Computed values

Crystal	Symmetry	System	Theory	Remark	Carbon-13 contact hyperfine coupling [MHz]	b(¹³C) (where A∥ = a + 2b) [MHz]
4H-silicon carbide	P6<sub>3</sub>mc, no. 186	Zn replacing Si, 4H polytype, charge 0, spin 1, on the hexagonal site of Si, about Cs symmetry, nucleus: C with 4 Si at 1.89 to 1.90 Å, 5.43 Å from the atom with the most spin, mean of 2 alike	r2SCAN on HSE06 geometries	in a test radical the isotropic part was over 25% off the all-electron value	7.81	4.33